Simulation summary

| Compound | Symmetry | Case | Functional | Remark | Result |
|---|---|---|---|---|---|
| zinc-blende GaP | F-43m | Mg on Ga's site next to S on P's site, charge 0 | DFT-r2SCAN | - | average partial charge from Bader analysis of 3 gallium atoms 3.0 Å away from the defect center 0.86 e; average partial charge from Bader analysis of 3 phosphorus atoms 3.1 Å away from the defect center -1.05 e; average partial charge from Bader analysis of 5 phosphorus atoms 4.0 Å away from the defect center -0.80 e; average partial charge from Bader analysis of 3 phosphorus atoms 4.8 Å away from the defect center -0.80 e; average partial charge from Bader analysis of 2 gallium atoms 5.0 Å away from the defect center 0.80 e |
| a single Al adatom on Cu(111) under 1.5% of biaxial compression | - | - | RPBE | not checked against measurements | hopping barrier along the easiest diffusion direction 0.043 eV |
| single W atom adsorbed on a pseudomorphic Nb bilayer on Ta(110) | - | - | r²SCAN+rVV10 | the added element's arrangement is assumed | shortest interatomic distance to Nb at the equilibrium adsorption site (lowest in energy) 2.44 Å; zad − z_top(clean) at the lowest-energy site 1.62 Å; Bader charge in the ground-state adsorption site -0.65 e; absolute value of the Hirshfeld-projected spin moment on the adatom, most stable site 0.00 μ_B |
| O-covered Ir(111) (0.25 ML, fcc sites, 2×2) | - | C atom (in C4CrO4; bonded to O and Cr; one of 3 alike) of reacted Cr(CO)6 (split into C4CrO4 (on Ir), CO2 (with O from the slab, with no bond to the surface) and CO (on Ir)), adsorbate coverage of 0.98 per nm² | RPBE ΔSCF on r²SCAN+rVV10 geometries | its lab check passed, but had no case like this; other products may be lower | C 1s core-level binding energy relative to EF (calibrated against one experimental peak) 285.51 eV |
| O interstitial near the amorphous Al2O3/amorphous In3GaZn2O8 interface | - | d = 1.5 Å into a-Al2O3 from interface 2, configuration 2 O at q = +2 and 2 Al + 1 Ga at q = -2, EF − EV(a-In3GaZn2O8) = 0, O2-molecule chemical potential | DFT-HSE06 | one site in one model; not converged with the cell's size; not checked against measurements | ΔHf (q = +2) -0.30 eV |
| the reaction (CH3)3CNH2* → (CH3)3CNH* + H* on Mo(110) precovered with 1.8 CH2CHCHCH2 per nm² | - | 1.12 nm² cell | harmonic transition-state theory on optB88-vdW//rev-vdW-DF2 | the same calculation in rev-vdW-DF2 missed its lab check on clean surfaces' barriers; the layer has a lower arrangement that the search missed; may be too fast, as any rise to the separated fragments isn't counted | log10 of the rate constant of the forward reaction in s⁻¹ at 200 °C 7.2; log10 of the rate constant of the forward reaction in s⁻¹ at 300 °C 8.2; log10 of the rate constant of the forward reaction in s⁻¹ at 400 °C 8.9 |
| (Zn, Zr)-codoped w-AlN with Zn on 16.7% and Zr on 16.7% of cation sites | - | (0001) epitaxial film, biaxial strain of +3%, alloy modelled by one Al32Zn8Zr8N48 SQS, spatially uniform P reversal passing through hexagonal BN-like layers | HSE06 on r²SCAN+rVV10 geometries | not checked against measurements | ferroelectric switching energy barrier 151.2 meV per formula unit |
| reaction Rh(CH2CHCHCH2)(Cp)* → Rh(CH2CHCCH2)(Cp)* + H* on Rh(111) precovered with 7.6 CO per nm² | - | supercell area of 1.57 nm² | harmonic transition-state theory on RPBE//rev-vdW-DF2 | an adsorbate's ring lies on the surface, and has nearly left its metal; may be too fast, as any rise to the separated fragments isn't counted; the reactant is unbound in this method, so this means little | log10 of the rate constant of the forward reaction in s⁻¹ at 200 °C -2.2; log10 of the rate constant of the forward reaction in s⁻¹ at 300 °C 0.5; log10 of the rate constant of the forward reaction in s⁻¹ at 400 °C 2.4 |
| Ti(CH3)Cl3* → Ti(CH2)Cl3* + H* on Si-terminated C54-TiSi2(111) with 10.3 Cl/nm² preadsorbed | - | supercell area of 1.36 nm² | r²SCAN+rVV10//rev-vdW-DF2 | the same calculation in rev-vdW-DF2 missed its lab check on clean surfaces' barriers; the layer has a lower arrangement that the search missed; the surface itself rearranges; counts from the reactant's rearranged layer; the top may be too high, as its layer is in a higher form than the reactant's; may include a further rebuilding of the surface | apparent activation energy relative to the gas-phase reactant 1.58 eV |
| C1 N1 Ti2 | I41/amd | rhenium diffusion by exchange with a vacancy, atomically ordered alloy, impurity substituting for titanium and paired with a vacant titanium site | DFT-r2SCAN | not checked against measurements; activation energies built on it missed their lab check | migration energy along [100] 4.41 eV; upper limit on the migration energy for diffusion in all three dimensions 4.93 eV; highest saddle-point energy for solute jumps, relative to the most stable solute–vacancy pair 4.41 eV |
| interstitial Si near the interface of SiO2 on Si(001) (model 3) | - | defect bonded to 2 O and 2 Si at q = +2 and to 1 O and 2 Si at q = 0, located in amorphous SiO2 0.2 Å from interface 1 | DFT-HSE06 | one site in one model; the defect moves or rebonds away from this site; its depth differs with its charge; this method missed its lab check | effective Hubbard correlation energy U of the defect at charge +1 0.66 eV |
| H interstitial near the GeO2–Ge(111) interface | - | Δz = 6.2 Å into Ge from interface 1, 2 Ge bonded in the +1 state, 1 Ge in the -1 state | DFT-HSE06 | one site in one model; this method missed its lab check; includes rebonding | ΔQ = (Σ mi ΔR_i²)^½ between charge states +1 and -1 9.9 amu^½ Å |
| cubic BN (F-43m) with O/(O+N) = 1.56% (1.3×10²¹ cm⁻³) | - | periodically doped with neutral impurities, r2SCAN cell parameters from before doping, excluding SOC | TASK on r²SCAN geometries | not checked against measurements | free-electron-to-donor ratio n/ND 1 |
| diamond (C) | - | monovacancy neighboring a substitutional magnesium impurity, charge +1, spin 3/2, about C2h symmetry, nucleus: C with 3 C at 1.49 to 1.51 Å and 1 Mg at 2.10 Å, with the most spin, mean of 2 alike | DD-PBE0 on HSE06 geometries | a state with opposed spins is lower; the ground state is unsure | isotropic ¹³C hyperfine coupling constant 41.7 MHz; dipolar ¹³C hyperfine coupling constant T (A∥ = a_iso + 2T) 18.7 MHz; spin density integrated over the atom's Voronoi cell 0.490 electrons |
| gas-phase dissociative ionization e⁻ + Co(vtms)(CO)(NO) → Co(vtms)(CO) + NO⁺ + 2 e⁻ | - | vtms: vinyltrimethylsilane | B2GP-PLYP-D3(BJ)//ωB97X-D3(BJ) | not checked against measurements; spin-contaminated; an electronic state is unsure | thermodynamic threshold energy at 0 K 11.35 eV |
| a single Bi adatom on Si(111), with one Cl on each top Si atom | - | - | HSE06+D3(BJ)//r²SCAN+rVV10 | the same calculation in r2SCAN+rVV10 missed its lab check on metal adatoms; the adatom is metastable, as it's lower once it enters or rearranges the surface | ΔE_ads from the free atom (negative = exothermic) -0.242 eV |
| anatase TiO2 | I41/amd | interstitial Ru, in the lowest form on its migration path | DFT-HSE06 | not checked against measurements | lowest eigenvalue of the elastic dipole tensor in charge state +2, with the Fermi level at the VBM (positive for lattice expansion) 8.1 eV; P2 (principal elastic dipole components ordered P1 ≤ P2 ≤ P3, positive = expansive), q = +2, EF = E_VBM 15.5 eV; maximum eigenvalue of the elastic dipole tensor Pij for q = +2 and EF = E_VBM (positive = expansive) 15.8 eV |
| HCHO* → HCO* + H* on Ru(0001) precovered with 0.6 cymene nm⁻² | - | 1.59 nm² cell, cymene: p-cymene | RPBE//rev-vdW-DF2 | any barrier to entering the layer is left out | apparent activation energy relative to the gas-phase reactant -0.40 eV |
| fluorinated monoclinic HfO2(001), with 7.6 bridging F per nm², after replacing 3.8 O per nm² by 2 F each | - | reaction O(surface) + F2(g) → 2 F(surface) + 1/2 O2(g), 1.05 nm² supercell | HSE06//r²SCAN+rVV10 | not checked against measurements; the starting surface has a lower form | coverage-averaged reaction energy, 0 → this coverage -4.78 eV |
| amorphous gallium zinc oxide with an atomic Ga:Zn ratio of 1:1 | - | O atom (bonded to 3 Ga and 1 Zn at 1.85 to 2.18 Å), melt-quench model no. 5, without defects | LAK on r²SCAN geometries | such values missed their lab check; a learned potential made the glass | ¹⁷O quadrupolar coupling constant C_Q 2.98 MHz |
| N1 Ti1 | Fm-3m | ordered substitutional alloy with Co occupying 1/8 of the Ti sites, neutral Ti7CoN8 cell of symmetry Fm-3m, in tension along [100], other stresses relaxed | DFT-r2SCAN | not checked against measurements; earlier instabilities weren't tested; the pure host has one before its peak | ideal tensile strength σ_ideal at the first Cauchy stress maximum 32.3 GPa; nominal tensile strain at the stress maximum 15 %; change in ideal tensile strength relative to the pure host -5.0 % |
| SiMe3Cl adsorbed on α-cristobalite SiO2(101) with 4.9 NH2 per nm² | - | molecular adsorption, coverage 0.61 nm⁻² | rev-vdW-DF2//r²SCAN+rVV10 | not checked against measurements; the surface is metastable, as it has a lower form | ΔE_ads (negative means binding) -0.41 eV |
| In-Ga-Zn oxide (amorphous, 2:3:1 metal atomic ratio) | - | Ga atom (neighbours O at 1.80, 1.84, 1.87 and 1.90 Å; nearest metal In at 3.04 Å; 4.0 Å from the defect) at an O vacancy with one H 2.3 Å away (charge 0; as H on metal; the missing O was bonded to 2 In and 1 Ga; the metals nearest to the vacant site are Ga at 1.6 Å, In at 1.9 Å, In at 3.3 Å, In at 3.4 Å and Ga at 3.6 Å) | DFT-r2SCAN | a learned potential made the glass; this form is never the stable one in HSE06 | local s spin magnetization inside the PAW sphere 0.002 electrons; α minus β p-electron population in the atom's PAW sphere 0.002 electrons; l = 2 spin population in the atom's PAW augmentation sphere 0.001 electrons |
| amorphous ZrF4 | - | reaction Zr(NH3)* + 4 F* → Zr vacancy + ZrF4(NH3)(g) at a top Zr atom (originally bonded to 6 F), 1.39 nm² cell | HSE06-D3(BJ)//r²SCAN+rVV10 | not checked against measurements; one site of one small amorphous model | energy required for desorption of the etch product 3.30 eV |
| amorphous gallium zinc oxide with an atomic Ga:Zn ratio of 1:2 | - | O atom (bonded to 2 Ga and 1 Zn; 3.29 Å from the defect) at an O vacancy (charge 0; the missing O was bonded to 1 Ga and 3 Zn; nearest metals Zn at 1.4 Å, Ga at 1.7 Å, Zn at 2.5 Å, Zn at 2.7 Å and Zn at 2.8 Å) | DFT-r2SCAN | not checked against measurements; a learned potential made the glass; with the core hole its sign may differ | initial-state ΔBE(O 1s) vs. the O mean in the defect-free film 0.21 eV; O 1s BE shift (initial state only, same atom, defective minus pristine) -0.09 eV |
| a shorted capacitor of wurtzite Al0.67Sc0.33N (0001) on Mo(110) and under Al(111) | - | 8 cation planes thick, ordered alloy with zigzag chains of the rarer cation, bcc Mo and fcc Al strained to fit the film, abrupt single-domain model, polarized toward the top interface, planes counted from the interface that the polarization points away from | r²SCAN+rVV10 | not checked against measurements | average cation Bader charge in cation layer 7 2.23 e; average cation Bader charge in cation layer 8 2.05 e |
| V_O + 2 H near the a-SiO2/a-InGaZnO4 interface | - | 3.1 angstroms inside the InGaZnO4 (amorphous) from interface 2 | DFT-HSE06 | one site in one model; not checked against measurements | binding energy (positive if bound) relative to 2 separate atoms of interstitial H 6.0 Å into the amorphous InGaZnO4, Fermi level at the CBM of amorphous InGaZnO4 -0.64 eV |
| TaN | P-6m2 | Sc migration by the vacancy mechanism, on Ta's site, paired with a vacancy of Ta | RPBE on r²SCAN geometries | the same calculation in r2SCAN missed its lab check | diffusion activation energy at constant vacancy concentration 3.15 eV |
| Al(N(CH3)2)F on the Al/Ru-terminated RuAl(110) surface | - | - | rev-vdW-DF2 | this method missed its lab check | formation energy relative to Al(s), CH4(g), NH3(g), HF(g) and H2(g) -1.80 eV |
| In-Ga-Zn oxide (amorphous, 1:3:6 metal atomic ratio) | - | O atom (bonded to 1 Ga and 2 Zn; 3.00 Å from the defect) at an O vacancy (charge +2; the missing O was bonded to 1 Ga and 3 Zn; nearest metals Zn at 2.0 Å, Zn at 2.0 Å, Ga at 2.2 Å, Zn at 2.8 Å and Ga at 3.0 Å) | DFT-r2SCAN | not checked against measurements; a learned potential made the glass; includes a lasting rearrangement of the glass; without the cell's charged background, about 0.2 eV higher per unit of positive charge; with the core hole its sign may differ | initial-state ΔBE(O 1s) vs. the O mean in the defect-free film -0.46 eV; O 1s BE shift (initial state only, same atom, defective minus pristine) 0.09 eV |
| reaction AlH(CH3)2* → Al(CH3)2* + H* on Al/Sc-terminated Al3Sc(111) precovered with 2.5 (MeCp) per nm² | - | supercell area of 2.03 nm² | rev-vdW-DF2 | the surface itself rearranges; the layer rearranges into a higher form than its reference, and a lower one may exist; may include a further rebuilding of the surface | dTS(Al-H), breaking bond 2.36 Å; TS imaginary mode frequency with a frozen slab (absolute value) 101 1/cm; net Bader charge on the adsorbate in the activated complex -1.01 e; zero-point energy contribution to the forward activation barrier -0.06 eV |
| oxidative addition Mo(CH2CHCHCH2)2(g) + Si2H6(g) → Mo(CH2CHCHCH2)2(SiH3)2(g) | - | - | transition-state theory with Eckart tunneling on ωB97M-V//ωB97X-D3(BJ) | this method missed its lab check on rates; needs a change of spin, so may be far slower; may be far slower at low pressure; a path in another spin may be far faster | log_10 Pr (reaction probability per collision, triplet path, HPL, 100 °C) -9.7; log_10 Pr (reaction probability per collision, triplet path, HPL, 200 °C) -8.9; log_10 Pr (reaction probability per collision, triplet path, HPL, 300 °C) -8.3; log_10 Pr (reaction probability per collision, triplet path, HPL, 400 °C) -7.9 |